Calculated properties

* WMo2Ni2 [I4mm], uniaxially strained by -2.4% along [001]: EAM (force field) (remark: doubtful: it relaxed to a cell whose proportions differ from the given one's by over 8%) strain energy Es 4.674 meV/atom, uniaxial stress σ (positive in tension) -4.460 GPa